Calculated properties

* amorphous SiO2 with 4.1 OH per nm², surface Si atom (bonded to 3 O, and to F of the adsorbate; 1.2 Å below the adsorbate-free surface's top heavy atom; one of 2 alike) beside reacted NF3 (split into FNO (with O from the slab, with no bond to the surface) and 2 × F (on Si)), coverage 0.69 per nm²: r²SCAN+rVV10 (remark: one small patch, and a learned potential made the glass; the surface is metastable, as it has a lower form; other products may be lower) minimum Si–O bond length 1.59 Å, maximum bond distance r_max(Si–O) 1.62 Å, Si–F(ads) bond length 1.58 Å